Computed values

Ti4GeN3 (P6_3/mmc)
functional: r²SCAN
incompressibility: 225 GPa

TlCrP2O7 (P2_1/c)
functional: r2SCAN+U
incompressibility: 69 GPa

Ta2Nb3Mo2 (I4mm)
functional: r²SCAN
incompressibility: 207 GPa

CaIr2Ga2 (P4/nmm)
functional: r²SCAN
incompressibility: 133 GPa

lithium dihydrogen phosphite (Pna2_1)
functional: r²SCAN
incompressibility: 31 GPa

LaNiCuSn2 (P4/nmm)
functional: r²SCAN
incompressibility: 94 GPa

Ca4GdBi3 (P-31m)
functional: r²SCAN
incompressibility: 39 GPa

magnesium aluminum oxide (Imma)
functional: r²SCAN
incompressibility: 211 GPa
measured: MgAl2O4 (spinel, Fd-3m): bulk modulus = 203.1 GPa (isotropic polycrystalline average)

ZnCoTe3O8 (C2)
functional: r2SCAN+U
incompressibility: 52 GPa

sodium niobium oxide (Pnma)
functional: r²SCAN
incompressibility: 129 GPa
measured: NaNbO3 (Pbcm): bulk modulus = 157.5 GPa (298 K)

La3MoO6 (R-3)
functional: r2SCAN+U
incompressibility: 124 GPa

SrDy2O4 (Fd-3m)
functional: r²SCAN
incompressibility: 120 GPa

Fe2CuGe2 (Pnma)
functional: r²SCAN
incompressibility: 124 GPa

Sc3Ni2Ga9 (Immm)
functional: r²SCAN
incompressibility: 98 GPa

AgAsO4 (C2/c)
functional: r2SCAN+U
incompressibility: 28 GPa

PbLaO (P4/nmm)
functional: r²SCAN
incompressibility: 62 GPa

manganese(II) antimonate (P321)
functional: r2SCAN+U
incompressibility: 159 GPa

CaCd2As2 (P-3m1)
functional: r²SCAN
incompressibility: 55 GPa

GaCrF6 (R-3)
functional: r2SCAN+U
incompressibility: 43 GPa

MnVSbO6 (Pbcn)
functional: r2SCAN+U
incompressibility: 151 GPa

Al12Si (Im-3)
functional: r²SCAN
incompressibility: 80 GPa

Ba2Ga3Sn (Fmmm)
functional: r²SCAN
incompressibility: 42 GPa

NaCuSe2 (Pnnm)
functional: r2SCAN+rVV10
incompressibility: 34 GPa

CaLaMnWO6 (Pc)
functional: r2SCAN+U
incompressibility: 150 GPa

sodium plumbite (Pbcn)
functional: r2SCAN+rVV10
incompressibility: 38 GPa

Y3CuO6 (P-1)
functional: r2SCAN+U
incompressibility: 151 GPa

Ca2Au3Ga2 (Cmcm)
functional: PBEsol
incompressibility: 78 GPa

KGe3As3 (Pnma)
functional: r²SCAN
incompressibility: 21 GPa

Ba4PtZn3 (Pmm2)
functional: r²SCAN
incompressibility: 22 GPa

SiP2O7 (P63/m)
functional: r2SCAN+rVV10
incompressibility: 98 GPa

strontium dialuminate (C2/c)
functional: r²SCAN
incompressibility: 114 GPa

Ti3NbIn2N2 (P3m1)
functional: PBEsol
incompressibility: 155 GPa